Calculated properties

Formula; Symmetry; System; Method; Ballistic conductance per area (across the (001) plane) [×10¹⁵ S/m²]; Ballistic conductance per area (across the (100) plane) [×10¹⁵ S/m²]; Ballistic conductance per area (across the (010) plane) [×10¹⁵ S/m²]; Ballistic conductance per area (across the (110) plane) [×10¹⁵ S/m²]; Ballistic conductance per area (across the (101) plane) [×10¹⁵ S/m²]; Ballistic conductance per area (across the (011) plane) [×10¹⁵ S/m²]
CaRhSn2; Cmcm; r2SCAN structure, axes a < c < b; r2SCAN + SOC; 0.367; 0.447; 0.305; 0.434; 0.436; 0.369